DFT results

Al₃BN₄ (P-43m) (+1% biaxial strain in the (110) plane, other dimensions held) was studied in GGA-PBEsol, where its static dielectric constant equals 10.2.
Within r²SCAN+D3(BJ), GaN₆Sc₃Y₂ (P3m1) (on the lattice of Sc3In2GaN6) is found to have a static dielectric constant of 11.9.
Al₄As₄CdS (R3m) was studied in GGA-PBEsol, where its static dielectric constant equals 11.3.
Within r²SCAN, STeZn₂ (I-42d) is found to have a static dielectric constant of 10.0.
RbAg2Cl3 (Immm) was studied in GGA-PBEsol, where its static dielectric constant equals 10.3.
Within r²SCAN+D4, BrHNa₂O (P2₁/m) is found to have a static dielectric constant of 6.4.
Within r²SCAN, CdS₃Se₂Zn₄ (R3m) (on the lattice of MgZn4S3Se2) is found to have a static dielectric constant of 8.8.
F₆LiPtRb (P312) was studied in GGA-PBEsol, where its static dielectric constant equals 4.9.